Computed values

1. ZnO (space group P63mc) doped with 2.6×10²¹ cm⁻³ Ga (6.25% of the Zn sublattice), neutral dopants on a regular lattice, r2SCAN cell of the dopant-free crystal, SOC off: r²SCAN (remark: not checked against measurements) dopant-induced energy shift of the lowest-lying state split from the valence-band edge -0.589 eV, spectral weight of the lowest sublevel of the split valence band edge 9 %, doping-induced shift of the second-lowest sublevel of the split valence band edge -0.036 eV, VBM spectral weight (second split component from the bottom) 80 %
2. hexagonal MoSe2 (2H, P63/mmc) with 12.5% V occupancy of the Mo site (2.0×10²¹ V atoms/cm³), bulk layered material, ordered neutral dopants, lattice constants fixed at pristine r2SCAN+rVV10 values, SOC neglected: HSE06 on r²SCAN+rVV10 geometries (remark: not checked against measurements; its carriers are neither clearly free nor bound; the valence band edge is ill-defined) doping-induced shift of the lowest level of the split valence band edge (minority spin) -0.514 eV, spectral weight of the lowest sublevel of the split VB edge for minority spin 28 %, ΔE_VBM (doped − undoped, 2nd-lowest sublevel, minority spin) 0.539 eV, minority-spin spectral weight of the second-lowest level of the split valence band edge 69 %
3. 4H-SiC (P63mc) with As on 6.25% of the C sites (3.0×10²¹ cm⁻³), periodic array of neutral dopants, site beside 4 Si (hexagonal), at the undoped r2SCAN lattice, site symmetry 3m, no spin-orbit coupling: LAK on r²SCAN geometries (remark: not checked against measurements; another form is close in energy, and other methods may prefer it; its carriers are neither clearly free nor bound; the valence band edge is ill-defined) dopant-induced energy shift of the lowest-lying state split from the valence-band edge -0.383 eV, spectral weight of the lowest sublevel of the split valence band edge 50 %, doping-induced shift of the second-lowest sublevel of the split valence band edge 0.757 eV, VBM spectral weight (second split component from the bottom) 44 %
4. aluminum-doped silicon (Fd-3m) with a substitutional dopant concentration of 3.9×10²⁰ cm⁻³ (0.781 at.%), neutral dopants on a regular lattice, r2SCAN cell of the dopant-free crystal, SOC off: LAK on r²SCAN geometries (remark: not checked against measurements) dopant-induced energy shift of the lowest-lying state split from the valence-band edge -0.460 eV, spectral weight of the lowest sublevel of the split valence band edge 8 %, doping-induced shift of the second-lowest sublevel of the split valence band edge 0.089 eV, VBM spectral weight (second split component from the bottom) 91 %
5. 3C-SiC (space group F-43m) with 1.56% of the C atoms replaced by Bi (7.6×10²⁰ cm⁻³), neutral dopants on a regular lattice, r2SCAN cell of the dopant-free crystal, SOC off: LAK on r²SCAN geometries (remark: not checked against measurements; the valence band edge is ill-defined) dopant-induced energy shift of the lowest-lying state split from the valence-band edge -0.156 eV, spectral weight of the lowest sublevel of the split valence band edge 72 %, doping-induced shift of the second-lowest sublevel of the split valence band edge 0.613 eV, VBM spectral weight (second split component from the bottom) 24 %
6. 3C-SiC (space group F-43m) doped with 3.0×10²¹ cm⁻³ Bi occupying 6.25% of the C sites, neutral dopants on a regular lattice, r2SCAN cell of the dopant-free crystal, SOC off: TASK on r²SCAN geometries (remark: not checked against measurements; the valence band edge is ill-defined) dopant-induced energy shift of the lowest-lying state split from the valence-band edge -0.753 eV, spectral weight of the lowest sublevel of the split valence band edge 48 %, doping-induced shift of the second-lowest sublevel of the split valence band edge 0.917 eV, VBM spectral weight (second split component from the bottom) 46 %
7. SnO2 (space group P42/mnm) with 2.08% of the Sn atoms replaced by Si (5.7×10²⁰ cm⁻³), neutral dopants on a regular lattice, r2SCAN cell of the dopant-free crystal, SOC off: TASK on r²SCAN geometries (remark: not checked against measurements) dopant-induced energy shift of the lowest-lying state split from the valence-band edge -0.146 eV, spectral weight of the lowest sublevel of the split valence band edge 21 %, doping-induced shift of the second-lowest sublevel of the split valence band edge 0.107 eV, VBM spectral weight (second split component from the bottom) 77 %
8. SiGe (F-43m) with In on 3.7% of the Si sites (8.7×10²⁰ cm⁻³), ordered alloy, periodic array of neutral dopants, at the undoped r2SCAN lattice, no spin-orbit coupling: TASK on r²SCAN geometries (remark: not checked against measurements) dopant-induced energy shift of the lowest-lying state split from the valence-band edge -0.644 eV, spectral weight of the lowest sublevel of the split valence band edge 17 %, doping-induced shift of the second-lowest sublevel of the split valence band edge 0.258 eV, VBM spectral weight (second split component from the bottom) 81 %
9. Si3Ge (P-4m2) with a substitutional In concentration of 2.5×10²⁰/cm³ (2.08% of Ge lattice sites), ordered alloy supercell, periodic charge-neutral doping, pristine r2SCAN lattice constants, SOC not included: LAK on r²SCAN geometries (remark: not checked against measurements) dopant-induced energy shift of the lowest-lying state split from the valence-band edge -0.204 eV, spectral weight of the lowest sublevel of the split valence band edge 20 %, doping-induced shift of the second-lowest sublevel of the split valence band edge 0.113 eV, VBM spectral weight (second split component from the bottom) 76 %
10. 3C-SiC (F-43m) with Al on 1.56% of the Si sites (7.6×10²⁰ cm⁻³), periodic array of neutral dopants, at the undoped r2SCAN lattice, no spin-orbit coupling: HSE06 on r²SCAN geometries (remark: not checked against measurements) dopant-induced energy shift of the lowest-lying state split from the valence-band edge -0.348 eV, spectral weight of the lowest sublevel of the split valence band edge 10 %, doping-induced shift of the second-lowest sublevel of the split valence band edge 0.100 eV, VBM spectral weight (second split component from the bottom) 89 %
11. beta-Ga2O3 (C2/m) containing 1.6×10²¹ hydrogen atoms per cubic centimeter in place of 2.78% of its oxygen atoms, neutral dopants periodically arranged on Cs sites adjoining 3 Ga (including 1 tetrahedral), undoped lattice constants from r2SCAN, SOC omitted: r²SCAN (remark: not checked against measurements; another form is close in energy, and other methods may prefer it) dopant-induced energy shift of the lowest-lying state split from the valence-band edge -0.074 eV, spectral weight of the lowest sublevel of the split valence band edge 29 %, doping-induced shift of the second-lowest sublevel of the split valence band edge -0.028 eV, VBM spectral weight (second split component from the bottom) 56 %
12. InP (F-43m) with Si on 1.56% of the P sites (3.1×10²⁰ cm⁻³), periodic array of neutral dopants, at the undoped r2SCAN+rVV10 lattice, no spin-orbit coupling: LAK on r²SCAN geometries (remark: not checked against measurements) dopant-induced energy shift of the lowest-lying state split from the valence-band edge -0.246 eV, spectral weight of the lowest sublevel of the split valence band edge 20 %, doping-induced shift of the second-lowest sublevel of the split valence band edge 0.115 eV, VBM spectral weight (second split component from the bottom) 79 %